{"compound": "GaB5As6", "space_group": "Cm", "method": "GGA-PBE", "V/N [Å3/atom]": 15.4}
{"compound": "Ge7Si5", "space_group": "P1", "method": "LDA", "calculated largest eigenvalue gap in the neighborhood of the Fermi level [eV]": 0.473, "calculated energy of the lowest unoccupied state relative to the highest occupied state [eV]": 0.473}
{"compound": "O₈S₂V", "space_group": "R3, No. 146", "system": "N dopant on an O site (site 8 of 8), 1 in 24", "method": "r²SCAN", "unit-cell parameter a [angstrom]": 8.235, "cell parameter along the c axis [angstrom]": 21.96, "mean shortest interatomic distance from the doping site [angstrom]": 1.619, "change in cell volume per atom [%]": -0.476}
{"compound": "PtSeTe", "space_group": "P3m1, No. 156", "method": "PBE+D3(BJ)", "unit-cell parameter a [angstrom]": 3.923, "cell parameter along the c axis [angstrom]": 4.900}
{"compound": "AsGa₃PSb", "space_group": "Imm2, No. 44", "system": "Pb dopant on a Ga site (next to 2 P and 2 Sb), 6.67% Pb", "method": "GGA-PBEsol", "unit-cell parameter a [angstrom]": 4.070, "unit cell dimension b [angstrom]": 4.133, "cell parameter along the c axis [angstrom]": 17.29, "average bond length at the dopant site (4 nearest neighbors) [angstrom]": 2.782, "change in cell volume per atom [%]": 2.740}
{"compound": "C15 TiCo2", "space_group": "Fd-3m", "system": "Pd substituting for Co, 1 in 16", "method": "r²SCAN", "ΔE_sub [eV]": 0.25}
{"compound": "ordered W₀.₅Mo₀.₅N", "space_group": "P3m1, No. 156", "method": "MACE-MPA-0 (machine-learned potential)", "c44 [GPa]": 41.06}
{"compound": "AlInSe₃(11-20)", "space_group": "R3c, No. 161", "system": "6.6 Å film", "method": "HSE06@PBE", "electron affinity [eV]": 4.67}
{"compound": "GaMg₆Sb", "space_group": "Pmm2, No. 25", "system": "neutral missing Mg atom (site 4 of 4), 32-atom cell", "method": "GGA-PBEsol", "mean density of states in a window of roughly ±0.4 eV centred on E_F [states/eV per atom]": 0.449}
{"compound": "SnC2Si2", "space_group": "Cm", "method": "GGA-PBEsol", "V/N [Å3/atom]": 14.2}
{"compound": "copper indium oxide(11-20)", "space_group": "P3m1, No. 156", "system": "7.0 Å film", "method": "GGA-PBE", "remark": "doubtful: the gap is so narrow that the bands may be crossed or inverted", "calculated energy gap [eV]": 0.02}
{"compound": "NbMoRu6", "space_group": "P4/mmm", "system": "neutral Nb vacancy, under +2% of biaxial strain in the (001) plane, 32-atom cell", "method": "GGA-PBE", "mean density of states in a window of roughly ±0.4 eV centred on E_F [states/eV per atom]": 1.209}
{"compound": "ordered Sn₀.₅Ge₀.₅S₂", "space_group": "I4₁/a, No. 88", "system": "2D sheet, 3 layers", "method": "rev-vdW-DF2", "electron affinity [eV]": 4.85}
{"compound": "CoCrFeSi", "space_group": "F-43m, No. 216", "system": "neutral missing Cr atom, 32-atom cell, from the pure elements", "method": "PW91", "remark": "doubtful: it includes the strain energy of another functional's geometry", "formation energy E_f [eV]": 0.13}
{"compound": "Ga3In2Sb5", "space_group": "R3m", "system": "(11-20) surface, 6.7 Å film", "method": "GGA-PBEsol", "⟨d_NN⟩ [angstrom]": 2.698, "vertical distance between the film's topmost and bottommost nuclei [angstrom]": 5.231, "min. internuclear distance [angstrom]": 2.628}
{"compound": "hexagonal cadmium telluride(11-20)", "system": "13.8 Å film", "method": "SCAN", "ionization energy [eV]": 5.53, "observed": "CdTe (F-43m): ionisation energy = 5.8 eV"}